Computed values

We ran r²SCAN+rVV10 on VNbCN (space group R3m) (-1.6% biaxial strain in the (0001) plane) and found that its density of states within about 0.2 eV of the Fermi level is 0.405 states/eV per atom and its mean Fermi velocity is 4.806 10⁵ m/s. When Ni1 Pt2 Si4 Ti1 (space group No. 6) is calculated with LDA, the density of states within about 0.2 eV of the Fermi level is 0.577 states/eV per atom. When RuMnO4 (space group Cmmm) is calculated with rSCAN (remark: doubtful), the density of states within about 0.2 eV of the Fermi level is 0.281 states/eV per atom, the spin polarisation near the Fermi level is 68.64 % and the largest spin moment on one atom is 2.826 μB. We ran r²SCAN on In1 Pd2 Sb1 (space group No. 31) and found that its density of states within about 0.2 eV of the Fermi level is 0.264 states/eV per atom. We ran r²SCAN on hcp Zn (under uniaxial strain of +2% in the [0001] direction) and found that its density of states within about 0.2 eV of the Fermi level is 0.182 states/eV per atom and its uniaxial stress, positive in tension is 2.594 GPa. We ran GGA-PBEsol on Pt1 Ru3 (space group No. 25) (under uniaxial strain of -0.8% in the [010] direction) and found that its density of states within about 0.2 eV of the Fermi level is 1.062 states/eV per atom, its mean Fermi velocity is 3.855 10⁵ m/s, its energy relative to the unstrained cell is 1.434 meV/atom and its uniaxial stress, positive in tension is -4.081 GPa. When Mn1 Os1 Ti2 (space group No. 225) (at p = 4.5 GPa) is calculated with GGA-PBE, the density of states within about 0.2 eV of the Fermi level is 0.647 states/eV per atom, the mean Fermi velocity is 4.385 10⁵ m/s, the spin polarisation near the Fermi level is -27.20 % and the largest spin moment on one atom is 0.662 μB. When Au1 Sb2 (space group No. 225) is calculated with GGA-PBEsol, the density of states within about 0.2 eV of the Fermi level is 0.329 states/eV per atom and the mean Fermi velocity is 11.19 10⁵ m/s.